First-principles data

Ca5Sr3As4 in C2, No. 5
functional: rev-vdW-DF2
volume: 29.6 Å³/atom

MoKCs2Cl6 in Fm-3m, No. 225
functional: HSE06
largest spin moment on one atom: 2.300 μB

Ga2Al2As3Sb in C2, -3% biaxial strain in the (001) plane, other dimensions held
functional: r²SCAN+rVV10
energy relative to the unstrained cell: 24.29 meV/atom
mean in-plane stress, positive in tension: -5.737 GPa

AlZrSe in P4/nmm, No. 129, fixed ZrGaSe cell
functional: WC
density of states within about 0.2 eV of the Fermi level: 0.483 states/eV per atom

Rb2Se in Fdd2, No. 43, fixed Cs2Se cell
functional: PBEsol
mean electronic relative permittivity: 3.662
long-wavelength refractive index (mean over directions): 1.913
lowest optical phonon at the zone centre (negative if imaginary): 13.89 cm⁻¹

Ge in P2_1/m, No. 11
functional: GFN1-xTB (tight binding)
density of states within about 0.2 eV of the Fermi level: 0.029 states/eV per atom

Al9TiTa2 in Fmmm, No. 69
functional: r2SCAN
energy of formation: -0.40 eV/atom

Ta2VN3 in R32, No. 155
functional: PBEsol
energy of formation: -1.32 eV/atom

Hf3Pd in P4/mmm
functional: r2SCAN
lattice constant a: 3.235 Å
lattice constant c: 7.615 Å
density: 13.38 g/cm³
mean distance to the nearest neighbour: 2.925 Å

Ge2Nb4GaSiSb4 in I-42m, No. 121
functional: r²SCAN-L
volume: 19.0 Å³/atom

Al4Ni3Fe in P4/mmm, No. 123, (100) biaxial strain, ε = -2.4%
functional: HSE06
density of states within about 0.2 eV of the Fermi level: 0.224 states/eV per atom
energy relative to the unstrained cell: 10.91 meV/atom
mean in-plane stress, positive in tension: -6.911 GPa

Cr2YGeSi in I4mm, No. 107
functional: PBEsol
remark: not the ground state
energy of formation: -0.40 eV/atom